pristine Rh(111), surface Rh atom (bonded to 9 Rh, and to C of the adsorbate; 0.2 Å above the adsorbate-free surface's top heavy atom; one of 3 alike) beside intact adsorbed Co(CO)3(NO), coverage 1.01 × 10¹⁴ cm⁻²; r2SCAN ΔSCF on r2SCAN+rVV10 geometries (remark: its lab check passed, but had no case like this; at best metastable, as a reacted form is lower); core-level Rh 3d5/2 binding energy (from the Fermi level, calibrated to one measured line): 307.45 eV; core-level Rh 3d5/2 binding-energy shift (relative to the substrate's own line): 0.24 eV; initial-state part of the Rh 3d5/2 shift (relative to the substrate's own line): -0.06 eV; final-state (screening) part of the Rh 3d5/2 shift (relative to the substrate's own line): 0.30 eV